Crystal & Space group & System & Theory & Remark & Result \\
\hline
hexagonal lanthanum platinum copper phosphide La2PtCuP2 & P-6m2 & - & r²SCAN & - & density 7.932 g/cm³; mean distance to the nearest neighbour 2.643 Å; lattice constant a 4.130 Å; lattice constant c 8.479 Å; mean distance from the Cu site to its 3 nearest neighbours 2.385 Å \\
SrLaLiSSe2 & Cmcm & - & HSE06 & - & density 4.512 g/cm³; mean distance to the nearest neighbour 2.668 Å; lattice constant a 4.250 Å; lattice constant b 13.44 Å; lattice constant c 10.92 Å; mean distance from the Li site to its 4 nearest neighbours 2.505 Å \\
orthorhombic LiLaPbSeTe2 & Cmcm & - & r²SCAN & - & density 6.265 g/cm³; mean distance to the nearest neighbour 2.847 Å; lattice constant a 4.483 Å; lattice constant b 14.29 Å; lattice constant c 11.38 Å; mean distance from the Li site to its 4 nearest neighbours 2.685 Å \\
tetragonal YScAg2 intermetallic & P4/mmm & - & r²SCAN & - & density 6.642 g/cm³; mean distance to the nearest neighbour 3.000 Å; lattice constant a 3.518 Å; lattice constant c 7.063 Å; mean distance from the Ag site to its 13 nearest neighbours 3.205 Å \\
ZrSnSe4 & P2/m & - & r2SCAN+D3(BJ) & - & density 5.581 g/cm³; mean distance to the nearest neighbour 2.687 Å; lattice constant a 6.165 Å; lattice constant b 3.795 Å; lattice constant c 6.690 Å; β of the conventional cell 91.85 ° \\
tetragonal silver aluminum telluride AgAlTe2 & P-4m2 & - & r²SCAN & - & density 5.280 g/cm³; mean distance to the nearest neighbour 2.685 Å; lattice constant a 4.323 Å; lattice constant c 6.564 Å; mean distance from the Al site to its 4 nearest neighbours 2.654 Å \\
cubic SrMg4Sc intermetallic & F-43m & +2.4% [110] uniaxial strain & r²SCAN & - & density 2.328 g/cm³; mean distance to the nearest neighbour 3.201 Å; shortest distance from Sc to its first shell of neighbours 3.523 Å; longest distance from Sc to its first shell of neighbours 3.787 Å; mean transverse strain -0.524 % \\
orthorhombic ZnAg2SiS2Se2 & Fmm2 & - & r²SCAN & - & density 4.921 g/cm³; mean distance to the nearest neighbour 2.311 Å; lattice constant a 7.535 Å; lattice constant b 7.776 Å; lattice constant c 12.24 Å; mean distance from Se to its 4 nearest neighbours 2.516 Å \\
triclinic HgMgGe2As3P & P1 & - & r²SCAN & - & density 5.363 g/cm³; mean distance to the nearest neighbour 2.430 Å; lattice constant a 5.878 Å; lattice constant b 5.931 Å; lattice constant c 6.929 Å; mean distance from the Ge site to its 4 nearest neighbours 2.416 Å \\
Sr2CdPAs & P21/m & - & HSE06 & - & density 4.572 g/cm³; mean distance to the nearest neighbour 2.798 Å; lattice constant a 7.089 Å; lattice constant b 4.470 Å; lattice constant c 9.055 Å; β of the conventional cell 94.81 ° \\
hexagonal YSeF & P63mc & - & r²SCAN & - & density 4.940 g/cm³; mean distance to the nearest neighbour 2.525 Å; lattice constant a 4.008 Å; lattice constant c 9.031 Å; mean distance from the Y site to its 3 nearest neighbours 2.368 Å \\
MnFe & P4/mmm & - & r²SCAN & - & density 9.045 g/cm³; mean distance to the nearest neighbour 2.430 Å; mean distance from Fe to its 12 nearest neighbours 2.432 Å; mean distance from Mn to its 12 nearest neighbours 2.432 Å \\
V6Mo3ZnSn2 & Immm & - & r²SCAN & doubtful & density 8.024 g/cm³; mean distance to the nearest neighbour 2.666 Å; lattice constant a 4.437 Å; lattice constant b 6.301 Å; lattice constant c 13.27 Å; mean distance from the Sn site to its 8 nearest neighbours 2.752 Å \\
YBrCl2 & P1 & - & HSE06+D3 & - & density 2.993 g/cm³; mean distance to the nearest neighbour 2.676 Å; lattice constant a 6.751 Å; lattice constant b 6.927 Å; lattice constant c 6.950 Å; mean distance from the Y site to its 6 nearest neighbours 2.691 Å \\
tetragonal hafnium zirconium vanadium germanide HfZr3V4Ge4 & I4mm & - & r²SCAN & - & density 7.826 g/cm³; mean distance to the nearest neighbour 2.641 Å; lattice constant a 5.242 Å; lattice constant c 14.62 Å; mean distance from Hf to its 5 nearest neighbours 2.772 Å; mean distance from Zr to its 5 nearest neighbours 2.773 Å \\
monoclinic ReSeS & P2/m & - & r2SCAN+rVV10 & - & density 8.437 g/cm³; mean distance to the nearest neighbour 2.405 Å; lattice constant a 5.776 Å; lattice constant b 3.207 Å; lattice constant c 12.69 Å; β of the conventional cell 95.18 ° \\